Simulation summary

According to PBEsol, Mn-for-Si substitution at the Σ3 (112)[1-10] STGB of fluorite-structured CoSi2 (solute coverage of 0.96 nm⁻²) has a Mn solute magnetic moment of 2.63 Bohr magnetons.
At the PBEsol level, manganese at the Σ5 [001](310) symmetrical tilt grain boundary in fcc iridium (solute in place of Ir, solute density per area 1.07 nm⁻²) shows a Mn solute magnetic moment of 3.48 Bohr magnetons.
At the PBEsol level, Mn at the symmetric tilt GB in hcp Ru with boundary plane (20-21) and tilt axis [1-210] (solute in place of Ru, solute density per area 1.39 nm⁻²) shows a Mn solute magnetic moment of 2.87 Bohr magnetons.
According to LDA, Mn-for-Ni substitution at the (111) twin boundary of MnP-structure NiSi (solute coverage of 0.88 nm⁻²) has a Mn solute magnetic moment of 1.60 Bohr magnetons.